At the LDA level, MoHfCN (#156) shows a unit-cell parameter a of 2.953 Å and a cell length c of 5.699 Å.
At the r²SCAN+D3(BJ) level, a neutral Mo-on-Nb antisite defect (MoNb) in MoNbSe$_{4}$ (#187) (periodic cell with 24 atoms) shows an average DOS within approximately ±0.4 eV of the Fermi level of 0.332 states/eV per atom.
At the PET-OMat-S (machine-learned potential) level, ordered Hf$_{0.8}$Zr$_{0.2}$N (#139) shows a C44 of 103.1 GPa and a Hill-averaged Poisson ratio of 0.274.
At the GGA-PBEsol level, Ti$_{6}$HfN$_{7}$ (#139) shows an average DOS within approximately ±0.4 eV of the Fermi level of 0.404 states/eV per atom.
At the GGA-PBEsol level, As substituting for Se (next to 3 Sb) in a sheet of BiSbSe3 (1 in 21) (remark: doubtful) shows a workfunction of 5.43 eV.
At the SevenNet-l3i5 (machine-learned potential) level, ordered Cd$_{0.4}$Zn$_{0.6}$S$_{0.6}$Te$_{0.4}$(11$\bar{2}$0) surface (#160) (8.2-Å-thick slab) shows a surface energy of 0.14 J/m².
According to HSE06@PBE, Sn$_{2}$GeSe$_{6}$ (#162) has a computed minimum vertical band gap of 0.962 eV.
Measurements on NbN (P63/mmc) find a = 2.968, c = 5.535 Å (δ (NbN II), hexagonal, X-ray powder diffraction). According to GGA-PBE, delta′-NbN (P63/mmc) has a unit-cell parameter a of 2.983 Å and a cell length c of 5.565 Å.